First-principles data

## AlGaMn (P42/mmc)
LDA results
magnetic moment: 0.40 μB/atom

## CoIr2Zr4 (R-3m), -2% (0001) biaxial strain
PBEsol results
magnetic moment: 0.12 μB/atom